DFT-HSE06 predicts that Tc on Al's site in wurtzite AlN [P63mc] (charge -2, spin 2, about Cs symmetry, nucleus: Al with 4 N at 1.82 to 1.91 Å, 3.33 Å from the atom with the most spin, mean of 2 alike) has a quadrupole coupling eQVzz/h of ²⁷Al of -5.48 MHz, a field-gradient asymmetry η of 0.02, a net spin on the atom (in its Voronoi cell) of 0.010 electrons, a net s spin on the atom (in its PAW sphere) of 0.002 electrons, a net p spin on the atom (in its PAW sphere) of 0.002 electrons and a net d spin on the atom (in its PAW sphere) of 0.002 electrons.
r²SCAN on HSE06 geometries gives a Pd_Al center in sapphire (aluminum(III) oxide) (charge -1, spin 1, about C3 symmetry, nucleus: Al with 6 O at 1.89 to 1.95 Å, 2.68 Å from the atom with the most spin) a quadrupole coupling eQVzz/h of ²⁷Al of 1.97 MHz and a net spin on the atom (in its Voronoi cell) of -0.003 electrons.